First-principles data

| Formula | Symmetry | Theory | Conduction-band effective mass [m₀] |
|---|---|---|---|
| ordered HgAl₀.₅In₁.₅Se₄ | C2, monoclinic | PBEsol | 0.09 |